Calculations on amorphous 25.8TiO₂·12.4Ta₂O₅·61.8TeO₂ with r2SCAN+rVV10 (remark: a learned potential made the glass) yield a mass density of 5.65 g/cm3. Calculations on Zr₅₇Co₂₈Ta₁₅ metallic glass with r2SCAN (remark: a learned potential made the glass) yield a mass density of 8.496 g/cm3, a mean coordination number ⟨r⟩ of 12.417, an average nearest-neighbor bond length of 2.987 Å and a formation energy per atom (E_form) of -0.007 eV per atom. With r2SCAN+rVV10, we obtain for amorphous Sn47Ge30In23 oxide (remark: a learned potential made the glass) a mass density of 6.055 g/cm3, a Young's modulus of elasticity of 100.002 GPa, an average cation coordination number of 5.411, an average nearest-neighbor bond length of 2.023 Å and a formation energy per atom (E_form) of -1.745 eV per atom. With r2SCAN+rVV10, we obtain for a-Ge₂₃Sb₂₉Se₂₄S₂₄ (remark: a learned potential made the glass) a mass density of 4.59 g/cm3.